r²SCAN + transition-state theory with a kT/h prefactor run on regular Si–Si bond near the Si(001)/SiO2 interface, 0.2 Å into the amorphous SiO2 from interface 2, total charge +1, reaction: Si-H-Si → Si-Si + H on a nearby anion (remark: one path at one site in one model; not checked against measurements) finished: log10 of the zero-point-corrected forward rate per second (at 125 °C) = -5.9, log10 of the zero-point-corrected forward rate per second (at 400 °C) = 2.0
r²SCAN + transition-state theory with a kT/h prefactor run on oxygen vacancy (V_O) in the vicinity of the SiO2/GaN(1-100) interface, 0.7 Å into the amorphous SiO2 from interface 1, total charge +1, reaction: H in the O vacancy → the vacancy + H on a nearby anion (remark: one path at one site in one model; not checked against measurements) finished: log10 of the zero-point-corrected forward rate per second (at 125 °C) = -3.9, log10 of the zero-point-corrected forward rate per second (at 400 °C) = 3.2, log10 of the zero-point-corrected reverse rate per second (at 125 °C) = 10.6, log10 of the zero-point-corrected reverse rate per second (at 400 °C) = 11.8